Calculated properties

cubic ruthenium monosilicide in Pm-3m, no. 221, under a constant hydrostatic tension of 2 GPa, in shear on (110) along [001], other stresses relaxed, stress and strain counted from the hydrostatic state by r²SCAN (remark: past the first instability in r2SCAN) → d_min(Ru–Si) at peak stress (neighbor pairs of the unstrained lattice) 2.4 angstrom, d_max(Ru–Si) at peak stress over pairs that are neighbors at zero strain 3.03 angstrom, minimum Ru–Ru distance at maximum stress among atoms that are neighbors in the unstrained crystal 2.98 angstrom, largest separation of initially neighboring ruthenium atoms at the highest stress reached 3.03 angstrom, minimum Si–Si distance at maximum stress among atoms that are neighbors in the unstrained crystal 2.98 angstrom, largest separation of initially neighboring silicon atoms at the highest stress reached 3.03 angstrom